Calculated properties

According to r2SCAN on r2SCAN+rVV10 geometries, the reaction Si-C + CH3OH → Si-OCH3 + H-C of one molecule with one Si-C bond in hybrid organosilica glass (SiCOH) with CH2 substituted for one in four bridging oxygens (simulation cell Si32C16O48H32) (lowest-lying among such bonds considered) (remark: the same calculation in r2SCAN+rVV10 missed its lab check on reaction energies; the glass is a bond-switching model) has a reaction energy (from the free gas and the empty glass, negative if favourable) of -1.00 eV.
At the r2SCAN+rVV10 on r2SCAN geometries level, one impact of a neutral 25 eV Ar atom on fluorinated monoclinic HfO2(-111) surface with 18.3 F atoms per nm² (incident at 30° from the normal, on a line that passes 1.72 Å from F 1.0 Å above the top and 1.09 Å from Hf 0.5 Å below the top, slab at 0 K, at the moment of the greatest force on the projectile) (remark: not checked against measurements; one trajectory, not a mean) shows a potential energy (relative to the slab at rest and the projectile far away) of 9.56 eV.
According to binary-encounter-Bethe (BEB) theory on G0W0 levels//ωB97X-D3(BJ), gaseous Sn(O)Me (name: methyloxotin) (remark: not checked against measurements) has a total electron-impact ionization cross section at 70 eV of 9.17 Å², a total electron-impact ionization cross section at 100 eV of 8.77 Å², a total electron-impact ionization cross section at 200 eV of 6.81 Å², a total electron-impact ionization cross section at 500 eV of 3.94 Å² and a total electron-impact ionization cross section at 1000 eV of 2.37 Å².
At the detailed balance with unit sticking on rev-vdW-DF2 level, Co(tmeda)Cl2 adsorbed on Co/Si-terminated CoSi2(110) (tmeda: tetramethylethylenediamine) (remark: this method missed its lab check on binding energies; some starts fell apart, so it may be short-lived) shows a log10 of the desorption rate constant in s⁻¹ (200 °C) of -5.2, a log10 of the desorption rate constant in s⁻¹ (300 °C) of -0.8 and a log10 of the desorption rate constant in s⁻¹ (400 °C) of 2.2.
At the HSE06 level, interstitial Cl in MgZn7Se8 in F-43m (an ordered alloy) (remark: a lower state may be missing; this method missed its lab check) shows a highest stable charge of 1 e and a lowest stable charge of -1 e.
At the PBEsol on HSE06 geometries level, the complex formed by a N-for-O substitution and a Zr-for-La substitution (N(O)–Zr(La)) in hexagonal La2O3 (charge +1, spin 1/2, on the O site with 6 La at a mean 2.73 Å, about C1 symmetry, nucleus: La with 7 O at 2.35 to 2.79 Å, 4.85 Å from the atom with the most spin) (remark: this charge is never the stable one) shows a net spin on the atom (in its Voronoi cell) of 0.003 electrons.
At the r2SCAN+rVV10 level, the reaction Ti-O + CH3OH → Ti-OCH3 + H-O of one molecule with one Ti-O bond in TiO2 with an amorphous structure (for one representative 1.95 Å Ti–O bond, attacked Ti coordinated by 6 O, leaving O by 3 Ti, at 107° and 135° to the breaking bond) (remark: a learned potential made the glass; other bonds change too; the attacked bond doesn't fully break) shows a zero-point correction to the reaction energy (from the free gas and the empty glass) of 0.13 eV.
At the r2SCAN+rVV10 on rescaled rev-vdW-DF2 geometries level, atomic O on the N-terminated ε-TaN(10-11) surface (1.2 × 10¹⁴ O atoms/cm², lowest-energy position) (remark: the same calculation in rev-vdW-DF2 missed its lab check on pure metals) shows an adsorption energy (O taken from gaseous H2O minus H2, negative if exothermic) of -2.43 eV.
According to PBEsol, S on Ta's site at the 1/2⟨111⟩ screw dislocation in Ta in Im-3m (Burgers vector b = 1/2⟨111⟩, ξ = ⟨111⟩, linear defect density of 1 per 8.5 Å) has a distance from S to its nearest atom (at the core) of 2.52 Å, a Löwdin charge of S (at the core) of 0.03 e, a distance of its best site from the core's centre of 2.1 Å and an excess Voronoi volume of its best site in the clean core of 2.5 %.
According to B2GP-PLYP-D3(BJ)//ωB97X-D3(BJ), the gas-phase dissociative electron attachment e⁻ + PdMe2(PMe3) → PdMe2⁻ + PMe3 (remark: not checked against measurements) has a thermochemical threshold energy at 0 K of 0.89 eV.
At the r2SCAN level, the Cl-H pair (Cl on Mo's site and interstitial H) in Mo in Im-3m (supercell of 108 sites, pair distance 3.29 Å, 1 shared host neighbour, H with 4 neighbouring Mo) shows a shortest H-Mo distance of 1.83 Å.
At the LAK on r2SCAN geometries level, an O atom (bonded to 1 In and 3 Zn; 3.07 Å from the defect) at an O vacancy holding two H (charge +2; as one H on metal and a hydroxyl; the missing O was bonded to 3 In and 1 Zn; nearest metals In at 2.0 Å, Zn at 2.3 Å, In at 2.4 Å, In at 2.8 Å and Zn at 2.8 Å) in amorphous In-Ga-Zn-O (In:Ga:Zn = 2:1:3) (remark: such values missed their lab check; a learned potential made the glass) shows a quadrupole coupling C_Q of ¹⁷O of 1.94 MHz.
According to HSE06, the complex formed by a Fe-for-Ga substitution and Li at an interstitial site (Fe(Ga)–Li(i)) in β-Ga2O3 in C2/m (charge +1, spin 5/2, on the Ga site with 6 O at a mean 2.00 Å, about C1 symmetry, nucleus: O with 1 Li at 1.83 Å, 2 Ga at 1.87 to 2.04 Å and 1 Fe at 2.00 Å, 2.0 Å from the atom with the most spin) has an isotropic ¹⁷O hyperfine coupling a of -12.7 MHz, an axial ¹⁷O hyperfine coupling b (A∥ = a + 2b) of -2.39 MHz, a quadrupole coupling eQVzz/h of ¹⁷O of 4.36 MHz, a field-gradient asymmetry η of 0.84, a net spin on the atom (in its Voronoi cell) of 0.108 electrons and a net s spin on the atom (in its PAW sphere) of 0.008 electrons.
According to r2SCAN ΔSCF on HSE06 geometries, an added P atom (bonded to 3 Si at 2.24 to 2.30 Å; 0.9 Å into the Si from the interface) at a Si dangling bond (backed by three Si, a model of the Pb1 centre) with P in place of the Si (charge 0; 0.9 Å into the Si from the interface) in a stack of Si4O5N2 film on the Si(001) substrate (remark: atoms' shifts narrowly missed their lab check; one small model of the interface) has a core-level P 2p3/2 binding energy (from the valence band maximum of Si, calibrated to one measured line) of 128.49 eV.
According to r2SCAN+rVV10//rev-vdW-DF2, the step NH3* + F* → NH2* + HF* on the C54 TiSi2(131) surface terminated by Si/Ti (setting a < b < c) (remark: the same calculation in rev-vdW-DF2 missed its lab check) has an activation barrier from the separately adsorbed reactants of 1.93 eV.
According to PBEsol (partly with r2SCAN force constants) + T-matrix and Boltzmann transport, a Ni-for-Ga substitution (Ni(Ga)) in zinc blende GaAs in F-43m (neutral charge state, spin moment 3 μB, defect density 1×10²⁰ cm⁻³) (remark: the same calculation in r2SCAN missed its lab check; leaves out scattering by the defect's spin or reorientation; from a small supercell, whose images affect the defect strongly; sensitive to a small gap between the defect's levels) has a mean phonon-defect scattering rate from the force-constant change alone (0.5 THz) of 0.041 ns⁻¹, a mean phonon-defect scattering rate from the force-constant change alone (1 THz) of 0.76 ns⁻¹, a mean phonon-defect scattering rate from the force-constant change alone (1.5 THz) of 4.7 ns⁻¹, a mean phonon-defect scattering rate from the force-constant change alone (2 THz) of 17 ns⁻¹, a mean phonon-defect scattering rate from the force-constant change alone (3 THz) of 33 ns⁻¹ and a mean phonon-defect scattering rate from the force-constant change alone (4 THz) of 6.5 ns⁻¹.
According to r2SCAN on HSE06 geometries, a Ta-for-Al substitution (Ta(Al)) in sapphire (Al2O3) (charge -3, spin 1/2, about C1 symmetry, nucleus: Al with 5 O at 1.82 to 2.10 Å, 2.52 Å from the atom with the most spin) (remark: this charge is never the stable one; the isotropic part lacks core polarization) has an isotropic ²⁷Al hyperfine coupling a of 84.4 MHz and an axial ²⁷Al hyperfine coupling b (A∥ = a + 2b) of 6.03 MHz.
According to ωB97M-V//ωB97X-D3(BJ), the gas-phase oxidative addition Pt(acac)2 + CH4 → PtH(acac)2(CH3) (acac: acetylacetonate) (remark: this method missed its lab check on transition metals' reaction enthalpies) has a reaction enthalpy at 298 K of 66.6 kJ/mol, a Gibbs energy of reaction at 100 °C and 1 bar of 112.0 kJ/mol, a Gibbs energy of reaction at 200 °C and 1 bar of 124.7 kJ/mol, a Gibbs energy of reaction at 300 °C and 1 bar of 137.3 kJ/mol and a Gibbs energy of reaction at 400 °C and 1 bar of 149.7 kJ/mol.
At the r2SCAN + T-matrix and Boltzmann transport level, a K-for-C substitution (K(C)) in 4H-SiC in P63mc (polytype 4H, C h-site, defect charge +1, spin 2S = 2, no carrier-phonon scattering, orientational average) (remark: this method missed its lab check on dopants that give free carriers; the defect's scattering is probably a little low; leaves out scattering by the defect's spin or reorientation; rough, as it's largely extrapolated to long waves) shows a lattice thermal conductivity at 300 K (1e21 defects/cm³) of 68.7 W/(m K).
At the r2SCAN+rVV10 level, single Mg atom on freestanding 1H-MoTe2 monolayer with an Te divacancy formed by removing the top and bottom Te atoms of one column (remark: not checked against measurements; may not be converged; assumes that the spin changes freely; leaving the opening costs more; at its deepest site the atom has taken the place of one Mo, which it pushed off) shows a barrier to pass through the sheet from its deepest site of 0.72 eV.
According to r2SCAN with semicore states, an In atom (bonded to 5 O at 2.09 to 2.22 Å) (the lower in coupling of 2 such) in amorphous indium zinc oxide with an atomic In:Zn ratio of 1:2 (undefected host, quenched structure no. 7) (remark: such values missed their lab check, which had only other elements; a learned potential made the glass) has a quadrupole coupling C_Q of ¹¹⁵In of 182 MHz.
According to r2SCAN, Ir migration by the vacancy mechanism in TiC in Fm-3m (on Ti's site, paired with a vacancy of Ti, rich limits set by the pure elements or spontaneous vacancies, ignoring other compounds) (remark: this method missed its lab check; diffusion in real samples may be far faster) has an activation energy of diffusion with equilibrium vacancies (Ti-rich) of 10.93 eV and an activation energy of diffusion with equilibrium vacancies (C-rich) of 10.13 eV.
At the RPBE//r2SCAN+rVV10 level, the reaction CH3* → CH2* + H* (decomposition of an adsorbed fragment; the group's H moves to a surface N atom that is three or more bonds from its site, and its C atom bonds to a surface In atom that is two bonds from its site) at two bonded surface atoms (In-CH3 and N-H) on otherwise clean InN(11-20) surface (surface supercell of 1.40 nm²) (remark: not checked against measurements) shows a reaction energy of 0.90 eV and a reaction energy (to the product, at the best site found) of -0.46 eV.
At the r2SCAN-D4//ωB97X-D3(BJ) level, the gas-phase protolysis MoO2F2 + (CH3)2NNH2 → MoO2(CH3N(CH3)NH)F + HF (remark: the same calculation in ωB97M-V missed its lab check on activation energies; the saddle lies below the separated products) shows an activation enthalpy at 298 K (from separated reactants, singlet path) of -10.4 kJ/mol.